SbRh<sub>3</sub> in Pm-3m was studied in PBEsol+DMFT, where its largest local d moment surviving at long times in the paramagnet equals 0.033 Bohr magnetons, its maximum instantaneous local moment of a d shell equals 1.226 Bohr magnetons and its mass enhancement factor equals 1.167.
Within LAK, BaSrMg<sub>5</sub>Ag<sub>5</sub> in Pmmm (remark: doubtful: it includes the strain energy of another functional's geometry) is found to have an energy relative to the composition-weighted average of Sr<sub>2</sub>Mg<sub>5</sub>Ag<sub>5</sub> and Ba<sub>2</sub>Mg<sub>5</sub>Ag<sub>5</sub> in their Pmmm forms of -0.576 meV/atom.
Within r2SCAN, Mg<sub>2</sub>GaBiN<sub>4</sub> in Pmc2<sub>1</sub> is found to have a volume of 13.5 Å³/atom.
Within LDA, Si substituting for Ga (site 2 of 2) in ZnGa4Al5 in P-1 (1 in 20) (remark: doubtful: it includes the strain energy of another functional's geometry) is found to have a ΔE<sub>sub</sub> of 0.45 eV.